InAl3P4 (Pmm2) was studied in GFN1-xTB (tight binding), where its shear modulus (Hill average) equals 32.66 GPa, its Young's modulus (Hill average) equals 84.73 GPa, its Poisson's ratio (Hill average) equals 0.297, its Vickers hardness (empirical estimate) equals 4.932 GPa, its longitudinal speed of sound in a polycrystal equals 6.217 km/s and its transverse speed of sound in a polycrystal equals 3.340 km/s.
Neutral Ga(i) in Ga2NiZr6 (No. 189) (27-atom cell) was studied in PBEsol, where its density of states within about 0.4 eV of the Fermi level equals 0.965 states/eV per atom.
Within PET-OMat-S (machine-learned potential), the V2Ti2C3 (001) surface (No. 12) (14.8 Å film) is found to have a surface energy of 2.2 J/m².
PbIn15O24 (No. 148) was studied in OFR2, where its computed gap between filled and empty levels equals 0.000 eV.
Within r2SCAN, neutral Vac(Al) (site 2 of 2) in AlIn2N3 (No. 156) (36-atom cell) is found to have a net spin moment of the cell of 2.998 μB and a largest spin moment on one atom of 0.562 μB.
Within HSE06, the Li2RbSbBr6 (11-20) surface (No. 148) (10.3 Å film) is found to have an ionization potential of 7.0 eV.
Within PBEsol, a neutral Ag-on-Mg antisite in MgAg2Cu (I-4m2) (36-atom cell) is found to have a density of states within about 0.4 eV of the Fermi level of 0.290 states/eV per atom.
Within HSE12s, Ni2Ru5FeCo8 (No. 121) (remark: doubtful: it includes the strain energy of another functional's geometry) is found to have an energy of mixing from Co4Fe3Ni and Co4Ru3Ni in the P-4m2 structure of -86.10 meV/atom.
The (0001) surface of La2O3 (R-3c) (7.7 Å film) was studied in PBEsol, where its ionization potential equals 3.3 eV.
Within GFN1-xTB (tight binding), Ge(B) (site 2 of 3) in AlB5N6 (No. 5) (1 in 20) (remark: doubtful) is found to have a computed widest gap near the Fermi level of 1.807 eV.
Within AM05, Ta substituting for Mo (site 2 of 2) in TiMoC (R3m) (1 in 8) is found to have a density of states within about 0.4 eV of the Fermi level of 0.783 states/eV per atom.
MoIr5Al4 (P4/mmm) was studied in r2SCAN, where its volume equals 14 Å³ per atom.
Within r2SCAN, Au(Ru) in Al4Pt2RhRu (No. 99) (1 in 4) is found to have a density of states within about 0.4 eV of the Fermi level of 0.324 states/eV per atom.
Within MACE-MPA-0 (machine-learned potential), the (10-11) surface of Ta6NbCo6 (R-3m) (4.2 Å film) is found to have a surface energy of 2.9 J/m².
W3ZrS6Te2 (Imm2) was studied in rev-vdW-DF2, where its density of states within about 0.4 eV of the Fermi level equals 0.412 states/eV per atom.
Cd(Mg) in GaCuLaMg (No. 216) (1 in 8) was studied in r2SCAN+SOC, where its substitution energy equals 0.1 eV.
Within HSE06, TlAsF6 (No. 148) is found to have an energy of formation of -2.2 eV per atom.
Mg2ZnS2Se (Cmc21) was studied in HISS, where its computed smallest direct gap equals 4.285 eV.
A nanosheet of ordered GeS0.25Se0.75 (No. 11) (3 layers) was studied in rVV10, where its ionization potential equals 4.9 eV.
Within TM, a film, in (10-10) orientation, of Zr3C2N (about 8 Å thick ({211} on the underlying cubic axes), with B for the outermost C) is found to have a work function of 3.9 eV.
Within GW (G₀W₀@r2SCAN), Cr2In3ScO12 (No. 38) is found to have a median energy of the optical transitions of 7.635 eV.
Within SG4, Br(S) in 2H-NbS2 (No. 194) (25% Br) is found to have a density of states within about 0.4 eV of the Fermi level of 0.438 states/eV per atom.
Within PET-OMat-S (machine-learned potential), Fe6V7 (No. 166) (remark: without LO-TO splitting) is found to have a top optical phonon of 381 cm⁻¹.
Within HSE06+D3, AgGaP2Se6 (C2) is found to have a density of 4.904 g/cm³, a mean distance to the nearest neighbour of 2.300 Å, a lattice constant a of 6.364 Å, a lattice constant b of 11.03 Å, a lattice constant c of 7.172 Å and a β of the conventional cell of 106.4 °. When AgGaP2Se6 (β, trigonal) is measured, the density is 5.05 g/cm³ (calculated from lattice parameters, X-ray density).